DFT results

[r²SCAN] CaZn2As2 in P-3m1, no. 164: net spin moment = 0.00 μ_B/atom
[r²SCAN] a-ZrO2–Mo3Cu interface (remark: a learned potential made the glass; this method failed a lab check: effective work function on HfO₂): eWF = 4.02 eV
[r2SCAN+rVV10] cubic YSb(100) on an orthorhombic NiSi(111) substrate: ideal work of separation = 1.95 J/m², shortest interatomic distance across the interface = 2.49 Å, contact potential difference = -0.442 eV
[r2SCAN+rVV10 with HSE06 band edges] cubic InP(110) covered by cubic TiNiSn(110): valence band lineup (TiNiSn measured from InP) = 0.811 eV, conduction band lineup (TiNiSn measured from InP) = 0.0240 eV
[r2SCAN+rVV10] Pnma BiCuS2(001) on P4/nmm SmSF(001): ideal work of separation = 0.407 J/m², shortest interatomic distance across the interface = 2.31 Å, interface dipole (ID) = 0.221 eV
[r2SCAN+rVV10 with HSE06 band edges] I4/mmm Dy2O2Te(101) on P42/mnm TiO2(110) (remark: 4f levels left out): valence band lineup (Dy2O2Te measured from TiO2) = 3.04 eV, conduction band lineup (Dy2O2Te measured from TiO2) = 1.33 eV
[r2SCAN+rVV10 with HSE06 band edges] Pnnm InS(101) on 6H SiC(0001)A, fit 2: valence band lineup (InS measured from SiC) = -0.0386 eV, conduction band lineup (InS measured from SiC) = -1.07 eV
[r2SCAN+rVV10] cubic Ag(100) on an orthorhombic BeO2H2(011) substrate, fit 3: shortest interatomic distance across the interface = 2.34 Å, interface dipole (ID) = 1.07 eV
[r²SCAN] La3YO6 in R-3, (11-23) surface: surface energy = 1.03 J/m²
[r²SCAN] a-Al2O3–HfLa interface (remark: a learned potential made the glass): work function of the separated electrode = 2.69 eV, W_sep (unrelaxed) = 2.83 J/m²
[r2SCAN+rVV10] Ru(10-11) contact to 1L MoS2: W_ad (unrelaxed) = 1.87 J/m², height of the monolayer above the substrate surface = 1.99 Å, WF of the contact = 5.06 eV, vacuum level (VL) shift due to the added sheet = -0.0403 eV
[r2SCAN+rVV10] cubic Au(111) on a tetragonal TlInSe2(100) substrate, fit 3 (remark: this method failed a lab check: work of separation): ideal work of separation = 0.764 J/m²
[r2SCAN+rVV10] Pm-3m ScAl3(100) on F-43m AlAs(100), fit 2 (remark: this method failed a lab check: work of separation): ideal work of separation = 1.73 J/m²
[r2SCAN with HSE06 band edges] Mo3Si/InGaP2(001) interface (remark: this method failed a lab check: a barrier's change between two contacts on one III–V crystal; this method failed a lab check: a barrier's change between two nitrides or other such compounds on Si or Ge): n-SBH = 0.775 eV, p-SBH = 0.958 eV
[r2SCAN+rVV10 with HSE06 band edges] cubic InAs(110) covered by rhombohedral KPrO2(10-14) (remark: 4f levels left out): valence band lineup (KPrO2 measured from InAs) = -1.31 eV, conduction band lineup (KPrO2 measured from InAs) = 3.42 eV
[r2SCAN+rVV10] trigonal HfS2(0001) on a rhombohedral GaGeTe(0001) substrate: ideal work of separation = 0.246 J/m², shortest interatomic distance across the interface = 3.63 Å, interface dipole (ID) = 0.711 eV
[r2SCAN+rVV10 with HSE06 band edges] tetragonal CdSnP2(100) covered by monoclinic Ga2O3(100): valence band lineup (Ga2O3 measured from CdSnP2) = -2.07 eV, conduction band lineup (Ga2O3 measured from CdSnP2) = 0.898 eV
[r2SCAN+rVV10] cubic NdCd(111) on a trigonal PtS2(0001) substrate: shortest interatomic distance across the interface = 2.64 Å, interface dipole (ID) = -1.65 eV
[r²SCAN] amorphous SiO2/HfO2 gate stack with 50% In–50% Mo oxide dipole layer (remark: a learned potential made the glass): change in threshold voltage = -0.236 V, increase in total thickness (Δd) = 3.47 Å, formation energy per cation from the crystalline oxide = 0.106 eV
[r2SCAN+rVV10] hexagonal LiPd(10-10) on a rhombohedral CsICl2(01-12) substrate (remark: this method failed a lab check: work of separation): ideal work of separation = 2.12 J/m²
[r2SCAN+rVV10] cubic KCl(100) on a cubic BaZrO3(110) substrate, fit 2: ideal work of separation = 0.453 J/m², shortest interatomic distance across the interface = 2.54 Å, interface dipole (ID) = -0.939 eV
[r2SCAN+rVV10] tetragonal BiOI(001) on a tetragonal Cu2ZnSnS4(100) substrate: ideal work of separation = 0.199 J/m²
[r2SCAN+rVV10 with HSE06 band edges] Fm-3m MgO(100) on I-4 InPS4(100): valence band lineup (MgO measured from InPS4) = 1.15 eV, conduction band lineup (MgO measured from InPS4) = 4.38 eV
[r²SCAN] SrAl2Sb2O7 in R32: G = 27 GPa, Young modulus = 72 GPa
[HSE06+SOC] GaN/AlGaN (Al content 75%) heterojunction, (0001) orientation, at the in-plane lattice constant of Al0.3125Ga0.6875N (remark: this method failed a lab check: barrier for holes): valence band lineup (GaN measured from Al0.75Ga0.25N) = 0.526 eV
[r²SCAN] Er6Al2Ge7 in C2/m, no. 12: ρ_calc = 8.37 g/cm^3, decomposition energy (negative if stable) = 11 meV per atom, density of states at the Fermi energy = 0.34 per eV per atom
[r2SCAN+rVV10] cubic LuN(100) on a hexagonal WSe2(0001) substrate: ideal work of separation = 0.540 J/m², shortest interatomic distance across the interface = 3.12 Å, interface dipole (ID) = -0.357 eV
[HSE06 with r2SCAN's spin-orbit shift] HfS2/WSTe vdW heterojunction (remark: unreliable, as it has next to no gap): calculated band gap E_g of WSTe = 1.65 eV, calculated band gap E_g of HfS2 = 2.01 eV
[r2SCAN+rVV10] Pb(001) in contact with SnO2-terminated BaSnO3(001): interfacial spacing d = 2.25 Å
[HSE06+SOC] In0.5625Ga0.4375As/In0.5625Al0.4375As on In0.5Al0.5As(001): conduction band lineup (In0.5625Al0.4375As measured from In0.5625Ga0.4375As) = 0.456 eV, valence band lineup (In0.5625Ga0.4375As measured from In0.5625Al0.4375As) = 0.237 eV, calculated band gap E_g of In0.5625Ga0.4375As = 0.605 eV, calculated band gap E_g of In0.5625Al0.4375As = 1.30 eV
[r2SCAN+rVV10] Fm-3m VH2(111) on P6/mmm HfB2(10-11): ideal work of separation = 2.59 J/m², shortest interatomic distance across the interface = 1.43 Å, contact potential difference = 0.158 eV
[r2SCAN+rVV10 with HSE06 band edges] film of tetragonal TaRu(111) on cubic KF(100) (remark: this method failed a lab check: a barrier's change between two metals on one substrate): n-SBH = 0.472 eV, p-SBH = 7.93 eV